Calculated properties

According to rev-vdW-DF2, Si-terminated IrSi(011) with one Ir atom 3.5 Å below the surface replaced by Ag (axes b < a < c) (remark: this method missed its lab check on pure metals) has a substitution energy (Ag taken from solid Ag, Ir returned to solid Ir) of 1.29 eV. According to r2SCAN+rVV10, the reaction Si-H + HF → Si-F + H2 of one molecule with one Si-H bond in silicon-rich hydrogenated amorphous silicon nitride (SiN:H) with 13% H (modelled as Si52N56H16) (at one 1.47 Å bond picked for a low transition state, with the attacked Si bonded to 1 H and 3 N, and the leaving H to 1 Si, with the molecule beside it, before it reacts) (remark: the glass is a bond-switching model) has a distance from the attacked Si to the leaving H of 1.44 Å, a distance from the attacked Si to the molecule's F of 3.10 Å, a distance from the molecule's F to the transferred H of 1.02 Å and a distance from the leaving H to the transferred H of 1.76 Å. At the r2SCAN level, a Ga atom (bonded to 4 O; 3.27 Å from the defect) at an O vacancy (charge +2; the missing O was bonded to 2 Ga and 1 Zn; nearest metals Ga at 2.0 Å, Zn at 2.4 Å, Ga at 2.9 Å, Ga at 3.0 Å and Ga at 3.1 Å) in amorphous Ga-Zn mixed oxide with a molar Ga-to-Zn ratio of 5:1 (remark: such values missed their lab check; a learned potential made the glass; includes a lasting rearrangement of the glass) shows a quadrupole coupling C_Q of ⁷¹Ga of 33.1 MHz and a field-gradient asymmetry η of 0.39. According to PBEsol at r2SCAN's lattice, a scandium–carbon defect pair (Sc_Si–Cᵢ) in 4H-SiC (4H polytype, charge +1, Cs symmetry, local vibrational mode: the only one, mainly a stretch of C-C) has a harmonic wavenumber of 1677 cm-1. At the HSE06 on r2SCAN+rVV10 geometries level, polar orthorhombic (Pca21) ZrO₂ with Mg on 3.12% of the cation sites and compensating vacancies on 1.56% of the O sites ((111) film at 0% biaxial strain, one quasi-random Zr31MgO63 cell, uniform polarization reversal through the tetragonal structure) (remark: not checked against measurements) shows a switching barrier of 30.6 meV per formula unit. At the r2SCAN level, Sc₂Au₂Sn in P4/mbm, No. 127 shows a lattice constant a of 7.605 Å and a lattice constant c of 3.518 Å. According to rev-vdW-DF2, the reaction CH2NCH2* → CH2NCH* + H* on Mo/Si-terminated tetragonal MoSi2(110) (remark: not checked against measurements) has a reaction energy (each species adsorbed separately) of 0.15 eV. According to r2SCAN, an O atom (bonded to 1 In and 3 Zn; 2.47 Å from the defect) at interstitial H (charge +1; as a hydroxyl; nearest metals Zn at 2.4 Å, Zn at 2.4 Å, Zn at 2.6 Å, Zn at 2.7 Å and Zn at 2.7 Å) in amorphous In-Zn mixed oxide with a molar In-to-Zn ratio of 1:5 (remark: not checked against measurements; a learned potential made the glass; without the cell's charged background, about 0.2 eV higher per unit of positive charge; with the core hole its sign may differ) has an initial-state O 1s binding-energy shift (relative to its element's mean in the defect-free film) of -0.07 eV and an initial-state O 1s binding-energy shift (relative to the same atom without the defect) of 0.17 eV. At the DD-PBE0 level, hydrogen interstitial in low-density a-InGaZnO₄ with a density of 5.24 g cm⁻³ (mean over samples, Fermi level at the conduction band minimum, against ½H2) (remark: a learned potential made the glass; the activation energy is too high, to judge by measurements) shows a lowest formation energy plus long-range migration barrier (charge +1) of 0.93 eV. At the ωB97M-V/C-PCM//B3LYP-D4 with no outer waters level, the aqueous half-reaction [CrO2F2(OH)]⁻ + H2O + 3 H⁺ + 3 e⁻ ⇌ [CrF2(OH)2(H2O)2]⁻ (remark: the same calculation in ωB97M-V/SMD missed its lab check) shows a standard reduction potential vs SHE of 1.52 V. At the PBEsol level, a 2-atom In cluster on Ta(110) (lowest form found, unreacted with the surface) (remark: the same calculation in r2SCAN+rVV10 missed its lab check) shows a binding energy per atom against isolated adatoms (positive if bound) of 0.12 eV, an energy to detach one atom as an isolated adatom of 0.24 eV and a binding energy per atom against free atoms (positive if bound) of 3.21 eV. According to ωB97M-V//ωB97X-D3(BJ), the gas-phase dissociative electron attachment e⁻ + GeHF3 → GeHF2 + F⁻ (remark: not checked against measurements) has a thermochemical threshold energy at 0 K of 2.07 eV.